DFT results

crystal & space group & system & functional & remark & result & observed \\
\hline
Ca2Pd2In & C2/c & - & r2SCAN meta-GGA & - & cell volume per atom 23 Å3/atom & - \\
CuPt-ordered InGaAs2 & R3m & neutral As-on-In antisite, 28-atom cell, from the pure elements & SevenNet-0 (machine-learned potential) & - & formation enthalpy 1.0 eV & - \\
CdZnSeTe & R3m & (11-20) surface, 6.3 Å film & DFT-LDA & - & average nearest-neighbor distance ⟨d$_{NN}$⟩ 2.490 Å; slab thickness d between the centres of the outermost atoms 4.927 Å; minimum atomic pair distance r$_{min}$ 2.385 Å & - \\
stishovite (SiO$_2$) & #136 & Ge replacing Si (GeSi), 1 in 8 & DFT-LDA & doubtful: it includes the strain energy of another functional's geometry & substitution energy E$_{sub}$ 3.3 eV & - \\
Ta3NbO10 & Pm & neutral O vacancy (site 2 of 10), 28-atom cell, from the pure elements & DFT-LDA & doubtful: it includes the strain energy of another functional's geometry & formation enthalpy 6.1 eV & - \\
K$_2$GeAs$_2$ & #15 & Se replacing As (SeAs), 1 in 12 & DFT (PBE) & - & substitution energy E$_{sub}$ -0.5 eV & - \\
β-MoB(001) surface & #63 & 7.7 Å film & DFT (PBE) & - & electronic density of states near the Fermi level (within about 0.2 eV) 0.675 states/eV per atom & - \\
ZrAs$_2$S$_6$ & #84 & - & r2SCAN meta-GGA & - & static k value 11 & - \\
RhAl$_2$ & #123 & neutral Rh vacancy (VRh), 24-atom cell & DFT-LDA & - & electronic density of states near the Fermi level (within about 0.4 eV) 0.405 states/eV per atom & - \\
Cd$_8$Zn$_4$Se$_5$S$_3$Te$_4$ & #1 & - & PET-MAD-S 1.6 (machine-learned potential) & - & cell volume per atom 28 Å3/atom & - \\
ordered Zr$_{0.5}$Hf$_{0.5}$N & #123 & neutral Hf vacancy (VHf), 32-atom cell & DFT (PBE) & - & electronic density of states near the Fermi level (within about 0.4 eV) 0.295 states/eV per atom & - \\
InSb(110) surface & - & 9.1 Å film & HSE06 hybrid DFT & - & electron affinity χ 3.6 eV & electron affinity = 4.59 eV (single crystal, (110) face, photoelectric threshold minus gap) \\
InGa2B3N3P3 & P31m & - & r2SCAN meta-GGA & - & hole conductivity effective mass (directional harmonic mean) 0.377 m_e; shear modulus (VRH average) 109.6 GPa; aggregate Young's modulus Y (VRH) 267.6 GPa; highest zone-center phonon frequency of the computed cell 874.0 cm-1; alloy formation enthalpy from the P3m1 parent compounds InBNP and GaBNP -4.957 meV per atom & - \\
ordered Sn$_{0.25}$Ge$_{0.5}$Si$_{0.25}$ & #8 & - & SevenNet-l3i5 (machine-learned potential) & - & heat of formation 0.1 eV atom⁻¹ & - \\
GaAlNP & #160 & - & r2SCAN meta-GGA & - & heat of formation -0.3 eV atom⁻¹ & - \\
ordered W$_{0.375}$Mo$_{0.625}$ & #47 & neutral Mo vacancy (VMo) (site 1 of 4), 32-atom cell & DFT (PBE) & - & electronic density of states near the Fermi level (within about 0.4 eV) 0.606 states/eV per atom & - \\
BaSb$_2$ & #12 & - & DFT (PBEsol) & - & electronic density of states near the Fermi level (within about 0.2 eV) 0.272 states/eV per atom; Fermi velocity averaged over the Fermi surface 5.345 10⁵ m/s & - \\
Ti$_3$MoW$_2$Se$_{12}$ & #189 & - & LDA+SOC & doubtful: the average over energy may be far from the value at the Fermi level itself, and can even change the other way & electronic density of states near the Fermi level (within about 0.4 eV) 0.341 states/eV per atom & - \\
ordered In$_{0.5}$Al$_{1.5}$O$_3$ & #146 & N replacing O (NO) (4-fold site), 8.33% N & DFT-LDA & - & calculated largest energy gap near the Fermi level 2.382 eV; calculated electronic gap between occupied and empty levels 0.082 eV & - \\
Sn2TeSSe2 & P2/m & - & PBEsol+D3(BJ) & doubtful: it includes the strain energy of another functional's geometry & heat of formation -0.3 eV atom⁻¹ & - \\
Ta$_8$BC$_3$ & #89 & - & r2SCAN meta-GGA & - & heat of formation -0.3 eV atom⁻¹ & - \\
TiAu2 & I4/mmm & (001) surface, 8.5 Å film & MACE-MPA-0 (machine-learned potential) & - & surface energy σ 1.2 J/m² & - \\
Li$_2$NbBiO$_6$(11-20) surface & #148 & 5.2 Å film & DFT (PBE) & - & VBM depth below vacuum 6.7 eV & - \\
ordered Al$_{0.5}$Ga$_{0.5}$N & #156 & neutral Al-on-Ga antisite (AlGa), 36-atom cell & DFT-LDA & - & calculated largest energy gap near the Fermi level 3.180 eV; calculated electronic gap between occupied and empty levels 3.180 eV & - \\